{"compound": "clean W(110) single-crystal surface", "system": "ordered monolayer of the phosphonic acid C10H6F17O3P (R-PO(OH)2 → RPO3* + H2, R = 1H,1H,2H,2H-perfluorodecyl), 1-molecule cell, 2.83 molecules/nm²", "method": "optB88-vdW on rev-vdW-DF2 geometries", "remark": "not checked against measurements", "SAM formation energy per molecule vs the unfunctionalized surface and gas-phase precursor (negative if exothermic) [eV]": -4.50}
{"compound": "clean Ir(111) single-crystal surface", "system": "ordered monolayer of the thiol C18H38S (R-SH → RS* + ½ H2, R = octadecyl), 1-molecule cell, 5.24 molecules/nm²", "method": "optB88-vdW on rev-vdW-DF2 geometries", "remark": "not checked against measurements; a thicker slab probably binds a little more strongly", "SAM formation energy per molecule vs the unfunctionalized surface and gas-phase precursor (negative if exothermic) [eV]": -3.48}
{"compound": "bare α-Al2O3(0001) slab", "system": "ordered monolayer of C6H6O (R-OH → RO* + H*, R = phenyl, H* on a surface anion), 2-molecule cell, 3.41 molecules/nm²", "method": "r2SCAN+rVV10 on rev-vdW-DF2 geometries", "remark": "not checked against measurements", "SAM formation energy per molecule vs the unfunctionalized surface and gas-phase precursor (negative if exothermic) [eV]": -2.36}
{"compound": "bare Cu(100)", "system": "ordered monolayer of the thiol C8H18S (R-SH → RS* + ½ H2, R = octyl), 3.94 molecules per nm², 1 per cell", "method": "optB88-vdW on rev-vdW-DF2 geometries", "remark": "not checked against measurements; without the metal adatoms that real thiolates bind", "SAM formation energy per molecule vs the unfunctionalized surface and gas-phase precursor (negative if exothermic) [eV]": -2.27}
{"compound": "bare Au(111)", "system": "ordered monolayer of the thiol C2H6S (R-SH → RS* + ½ H2, R = ethyl), 3.92 molecules per nm², 2 per cell", "method": "r2SCAN+rVV10 on rev-vdW-DF2 geometries", "remark": "not checked against measurements; without the metal adatoms that real thiolates bind; without the herringbone reconstruction", "SAM formation energy per molecule vs the unfunctionalized surface and gas-phase precursor (negative if exothermic) [eV]": -0.73}
{"compound": "clean Co(0001) single-crystal surface", "system": "ordered monolayer of the sulfonic acid C4H10O3S (R-SO3H → RSO3* + ½ H2, R = butyl), 1-molecule cell, 4.76 molecules/nm²", "method": "r2SCAN+rVV10 on rev-vdW-DF2 geometries", "remark": "not checked against measurements", "SAM formation energy per molecule vs the unfunctionalized surface and gas-phase precursor (negative if exothermic) [eV]": -1.72, "bare-surface work function Φ0 [eV]": 5.11}
{"compound": "clean Mo(110) single-crystal surface", "system": "ordered monolayer of the carboxylic acid C13H23F3O2 (R-COOH → RCOO* + ½ H2, R = 12,12,12-trifluorododecyl), 1-molecule cell, 4.77 molecules/nm²", "method": "BEEF-vdW on rev-vdW-DF2 geometries", "remark": "not checked against measurements; a carboxylate has bent over, and binds through its carbon too", "SAM formation energy per molecule vs the unfunctionalized surface and gas-phase precursor (negative if exothermic) [eV]": -2.43}
{"compound": "clean Ru(0001) single-crystal surface", "system": "ordered monolayer of the thiol C12H26S (R-SH → RS* + ½ H2, R = dodecyl), 1-molecule cell, 5.29 molecules/nm²", "method": "optB88-vdW on rev-vdW-DF2 geometries", "remark": "not checked against measurements", "SAM formation energy per molecule vs the unfunctionalized surface and gas-phase precursor (negative if exothermic) [eV]": -3.32}